Simulation summary

crystal  symmetry  case  experiment  functional  remark  result
Os  P63/mmc  +1.5% biaxial strain in the (0001) plane  -  PET-OMat-S (machine-learned potential)  -  lowest Γ-point phonon frequency excluding acoustic modes (imaginary reported as negative) 157.6 cm^-1
trigonal Ga2BAs3  P3m1, no. 156  +2% (0001) biaxial strain, out-of-plane dimension fixed  -  r2SCAN  -  lowest Γ-point phonon frequency excluding acoustic modes (imaginary reported as negative) 61.22 cm^-1
trigonal ordered Mg0.5Zn0.5O  P3m1, no. 156  -  -  PBEsol  -  lowest Γ-point phonon frequency excluding acoustic modes (imaginary reported as negative) 131.1 cm^-1; mean clamped-ion dielectric constant 3.804; long-wavelength refractive index n_∞ averaged over polarisation directions 1.950
cubic NaInO  F-43m, no. 216  -  -  SevenNet-0 (machine-learned potential)  -  lowest Γ-point phonon frequency excluding acoustic modes (imaginary reported as negative) -207.1 cm^-1
tetragonal Ir2NiSi6  I4/mmm, no. 139  -  -  PET-OMat-S (machine-learned potential)  -  lowest Γ-point phonon frequency excluding acoustic modes (imaginary reported as negative) 91.06 cm^-1
cubic ZrSiO4  F-43m, no. 216  -  ZrSiO4 (phase not stated): electronic permittivity 3.8 (from refractive index squared)  LDA  -  lowest Γ-point phonon frequency excluding acoustic modes (imaginary reported as negative) 48.19 cm^-1; mean clamped-ion dielectric constant 2.321
orthorhombic RuIn2  Fddd, no. 70  -  -  MACE-MPA-0 (machine-learned potential)  -  lowest Γ-point phonon frequency excluding acoustic modes (imaginary reported as negative) 46.37 cm^-1
rhombohedral MnBiFe2O6  R3, no. 146  -  -  PET-OMat-S (machine-learned potential)  not the ground state  lowest Γ-point phonon frequency excluding acoustic modes (imaginary reported as negative) -470.3 cm^-1
MoS2  -  2D slab, +3% uniaxial strain along the shortest lattice vector, other dimensions fixed  -  GFN1-xTB (tight binding)  -  lowest Γ-point phonon frequency excluding acoustic modes (imaginary reported as negative) 231.4 cm^-1
MgCdZnO3  P3m1  +1.5% uniaxial strain along [1-100], other dimensions held  -  CHGNet 0.3.0 (machine-learned potential)  -  lowest Γ-point phonon frequency excluding acoustic modes (imaginary reported as negative) 28.64 cm^-1
orthorhombic InTaO4  Cmmm, no. 65  +1% equibiaxial strain in (100)  -  PBE  -  lowest Γ-point phonon frequency excluding acoustic modes (imaginary reported as negative) -77.17 cm^-1; mean clamped-ion dielectric constant 5.036; long-wavelength refractive index n_∞ averaged over polarisation directions 2.244
tetragonal ordered GaP0.5Sb0.5  P-4m2, no. 115  -  -  PBE  -  lowest Γ-point phonon frequency excluding acoustic modes (imaginary reported as negative) 65.83 cm^-1